DFT results

## Sr3ZrHf2O9 (space group Cmmm, #65)
LDA results
electron effective mass: 0.46 mₑ

## 1T-HfS2 (space group P-3m1, #164), 2D form, 3 layers
r²SCAN results
electron effective mass: 0.45 mₑ

## In6Al5GaP10As2 (space group P1, #1)
SCAN results
electron effective mass: 0.13 mₑ

## BiSbTe3 (space group P2/m, #10)
r2SCAN+D4 results
electron effective mass: 0.10 mₑ

## Cd2Al3GaS8 (space group C2, #5)
WC results
electron effective mass: 0.25 mₑ

## BN (space group P-6m2, #187), 2D form, 3 layers
r2SCAN+rVV10 results
electron effective mass: 0.50 mₑ

## MgCdZn2O4 (space group Amm2, #38)
PBE results
electron effective mass: 0.18 mₑ

## Na3AuO (space group Pm-3m, #221)
r²SCAN results
electron effective mass: 0.27 mₑ

## GeC2Si3N8 (space group Pm)
r²SCAN results
electron effective mass: 0.48 mₑ

## CuI (space group P4/nmm, #129), 2D form, 3 layers
PBE+D3(BJ) results
electron effective mass: 0.24 mₑ

## Ga2Ge2O7 (space group C2/c, #15)
PBE results
electron effective mass: 0.29 mₑ

## Y3AlF12 (space group Im-3m, #229)
MS2 results
electron effective mass: 0.62 mₑ

## CsRbH4P2O8 (space group Pm, #6)
AM05 results
electron effective mass: 0.48 mₑ

## Hf2SnS6 (space group C2/m, #12)
rev-vdW-DF2 results
electron effective mass: 0.59 mₑ

## Li2H4O2BrCl (space group P21/m, #11)
PBEsol results
electron effective mass: 0.41 mₑ

## Li3AgMg2C4O12 (space group P1, #1)
PBEsol results
electron effective mass: 1.34 mₑ

## TiSn2SiO8 (space group P3m1, #156)
r²SCAN results
electron effective mass: 0.77 mₑ

## Mg6SeSTe4 (space group C2/m, #12)
PBE results
remark: doubtful
electron effective mass: 0.24 mₑ

## Al3As2P (space group Cmc21, #36)
r2SCAN+D3(BJ)-ATM results
remark: doubtful
electron effective mass: 0.31 mₑ

## InGaS3 (space group R3c, #161)
PBE results
electron effective mass: 0.08 mₑ

## Ga2SeS (space group C2/m, #12)
r2SCAN+rVV10 results
electron effective mass: 0.18 mₑ

## orthorhombic GeS
LDA results
electron effective mass: 0.19 mₑ

## CsK3Cl2I2 (space group I4/mmm)
r²SCAN results
electron effective mass: 0.39 mₑ

## Sn6SiGeO16 (space group Immm, #71)
mBJ results
electron effective mass: 0.28 mₑ

## MgHgSi2S6 (space group R3, #146)
WC results
electron effective mass: 0.42 mₑ

## GaTeCl (space group Pnnm, #58), 2D form, 1 layer
SCAN results
electron effective mass: 0.30 mₑ

## InGaAl4As4Sb2 (space group Cm, #8)
PW91 results
electron effective mass: 0.08 mₑ

## KTl2Bi3S6 (space group C2/m, #12)
LDA results
electron effective mass: 0.19 mₑ

## PtS2 (space group P-3m1, #164), 2D form, 1 layer
r²SCAN results
electron effective mass: 0.39 mₑ

## WMoSe3Te (space group Pmn21, #31), 2D form, 1 layer
PBE+D3(BJ) results
electron effective mass: 0.54 mₑ

## MgGeCS (space group Pmm2, #25)
rSCAN results
electron effective mass: 0.38 mₑ

## Al2InGa3As4N2 (space group Cm, #8)
PBE results
electron effective mass: 0.08 mₑ